Within PBE, neutral V_Te (site 4 of 6) in Cd₂ZnTe₃ (space group P3m1, #156) (36-atom host supercell, chemical potentials taken from the elemental phases) is found to have a defect formation enthalpy ΔHf of 2.4 eV.
Within r2SCAN, the (112̄0) Tl₃Br₂I surface (space group P6̄m2, #187) (9.1 Å thick) is found to have an electron affinity of 2.5 eV.
Within PBEsol, BVS4 (space group I-4) is found to have a volume of 19 A^3/atom.
The (100) surface of ZrPtSi2 (space group Pmn21) (12.3 Å film) was studied in PBE, where its average distance from each atom to its closest neighbor equals 2.555 Å, its height difference between the highest and lowest nuclei in the film equals 10.41 Å and its smallest interatomic separation equals 2.464 Å.
Within PBEsol, the (111) fluorite-type cobalt disilicide surface (6.1 Å thick) is found to have an average distance from each atom to its closest neighbor of 2.284 Å, a height difference between the highest and lowest nuclei in the film of 4.442 Å and a smallest interatomic separation of 2.276 Å.
LiSc (space group P4/nmm, #129) was studied in BLYP (remark: doubtful: it includes the strain energy of another functional's geometry), where its formation energy from the elements equals 0.1 eV/atom.
Within PBE, SiGeO4 (space group Cmmm) is found to have an a of 6.126 Å, a unit cell dimension b of 6.202 Å and a lattice constant c of 2.801 Å.
La substituting for Sr (site 2 of 3) in Sr3ZrTiRuO9 (space group P3m1) (16.7% La) was studied in HSEsol, where its total magnetic moment per cell equals 3 μB and its maximum local spin moment equals 0.935 μB.
the (112̄0) Si₂CGe surface (space group R3m, #160) (3.4 Å thick) was studied in r2SCAN (remark: doubtful: it includes the strain energy of another functional's geometry), where its specific surface energy equals 0.6 J/m².
Within HSE06@PBE, the (10-10) surface of MgZnO2 (space group R-3m) (5.3 Å film) is found to have an ionization potential (IP) of 6.3 eV.
The (110) surface of fluorite-type PtAl2 (space group Fm-3m) (10.4 Å film) was studied in PBEsol, where its specific surface energy equals 1.5 J/m².
sphalerite (zinc monosulfide) was studied in HSE06@PBE, where its calculated bandgap energy equals 3.3 eV. Experiment gives it a band gap of 3.7 eV (zinc blende).